| formula | space group | system | functional | remark | E_form [eV atom⁻¹] |
|---|---|---|---|---|---|
| Ga5SeS4 | Immm | - | PET-OMAD-S (machine-learned potential) | - | -0.42 |
| Zr4MoGa | P4/mcc | - | OFR2 | - | -0.20 |
| LaAu4Ag | F-43m | - | HSE06 hybrid DFT | - | -0.49 |
| CoPt2Ni3Si6 | P4mm | - | LAK | doubtful: it includes the strain energy of another functional's geometry | -0.31 |
| MnPd2PtNi4 | P4/mmm | - | HSE06 hybrid DFT | doubtful: it includes the strain energy of another functional's geometry | -0.26 |
| CsRuO3 | P2_1/c | - | OFR2 | not the ground state; doubtful: it includes the strain energy of another functional's geometry | -1.33 |
| Pb2SnSSe2 | Imm2 | - | optB88-vdW | - | -0.61 |
| Ru4CuAl3 | P4/mmm | - | MACE-MPA-0 (machine-learned potential) | - | -0.39 |
| La5Si4 | C2/m | - | r2SCAN meta-GGA | - | -0.73 |
| SrGa2As2 | R-3m | - | SevenNet-l3i5 (machine-learned potential) | - | -0.64 |
| full-Heusler TiFe2Ge | Fm-3m | - | GGA-PBEsol | - | -0.59 |
| LuPd3Au | P1 | P1 configuration, 39% heteroatomic pairs | PET-OMAD-S (machine-learned potential) | - | -0.56 |
| Ti3Rh6SnPb2 | Immm | - | GGA-PBEsol | - | -0.55 |
| In2Ga2PSb3 | R3m | - | r2SCAN meta-GGA | - | -0.21 |
| Sn3CoNi12 | P4/mmm | - | SevenNet-0 (machine-learned potential) | - | -0.12 |
| Cr3Rh13 | Amm2 | - | PET-OMat-S (machine-learned potential) | - | -0.06 |